Computed values

We ran r2SCAN on In2Cu2Sr2Se5S (Cm) and found that its density is 5.658 g/cm³, its mean distance to the nearest neighbour is 2.588 Å, its lattice constant a is 13.13 Å, its lattice constant b is 4.020 Å, its lattice constant c is 10.68 Å and its β of the conventional cell is 93.49 °.

We ran r2SCAN on Ba3Mg3Cu2Au (P-6) and found that its density is 5.157 g/cm³, its mean distance to the nearest neighbour is 3.092 Å, its lattice constant a is 8.302 Å, its lattice constant c is 4.363 Å, its mean distance from Au to its 6 nearest neighbours is 3.324 Å and its mean distance from Cu to its 6 nearest neighbours is 3.063 Å.

When GaAlMg5Ca (C2/c) is calculated with PBEsol, the density is 2.317 g/cm³, the mean distance to the nearest neighbour is 2.837 Å, the lattice constant a is 9.434 Å, the lattice constant b is 10.59 Å, the lattice constant c is 8.245 Å and the β of the conventional cell is 116.0 °.

We ran PBEsol on InZnEu (Imm2) and found that its density is 7.722 g/cm³, its mean distance to the nearest neighbour is 2.903 Å, its lattice constant a is 4.742 Å, its lattice constant b is 7.497 Å, its lattice constant c is 8.037 Å and its mean distance from In to its 10 nearest neighbours is 3.125 Å.

We ran r2SCAN on Bi4NiCo3Zr4 (P-43m) and found that its density is 10.02 g/cm³, its mean distance to the nearest neighbour is 2.676 Å, its lattice constant a is 6.197 Å, its mean distance from Ni to its 8 nearest neighbours is 2.695 Å and its mean distance from Co to its 8 nearest neighbours is 2.680 Å.

When InAlSc8Se2S4 (C2/m) is calculated with r2SCAN, the density is 4.134 g/cm³, the mean distance to the nearest neighbour is 2.647 Å, the lattice constant a is 13.37 Å, the lattice constant b is 7.387 Å, the lattice constant c is 7.869 Å and the β of the conventional cell is 125.5 °.

We ran r2SCAN on BaSr2Fe2Si4O14 (C2) and found that its density is 4.299 g/cm³, its mean distance to the nearest neighbour is 1.779 Å, its lattice constant a is 14.59 Å, its lattice constant b is 7.863 Å, its lattice constant c is 5.126 Å and its β of the conventional cell is 92.22 °.

When RhPS (P2_13) is calculated with HSE06, the density is 6.209 g/cm³, the mean distance to the nearest neighbour is 2.201 Å, the lattice constant a is 5.620 Å and the mean distance from S to its 4 nearest neighbours is 2.324 Å. Experimentally, RhPS (pyrite type) has a density of 6.14 g/cm³ (298 K, X-ray density).

We ran r2SCAN on In2Al2AsSb3 (C2) and found that its density is 4.947 g/cm³, its mean distance to the nearest neighbour is 2.603 Å, its lattice constant a is 13.88 Å, its lattice constant b is 6.251 Å, its lattice constant c is 6.248 Å and its β of the conventional cell is 116.4 °.

When TaTiRu6 (Pmm2) is calculated with r2SCAN, the density is 12.10 g/cm³, the mean distance to the nearest neighbour is 2.618 Å, the lattice constant a is 4.339 Å, the lattice constant b is 5.465 Å, the lattice constant c is 4.835 Å and the mean distance from Ru to its 12 nearest neighbours is 2.727 Å.

We ran r2SCAN on Al3NiPt (P3m1) and found that its density is 7.516 g/cm³, its mean distance to the nearest neighbour is 2.469 Å, its mean distance from Ni to its 11 nearest neighbours is 2.608 Å and its mean distance from Pt to its 11 nearest neighbours is 2.632 Å.

We ran r2SCAN on Al5P4Sb (Imm2) and found that its density is 2.868 g/cm³, its mean distance to the nearest neighbour is 2.397 Å, its lattice constant a is 3.963 Å, its lattice constant b is 19.86 Å, its lattice constant c is 5.598 Å and its mean distance from P to its 4 nearest neighbours is 2.388 Å.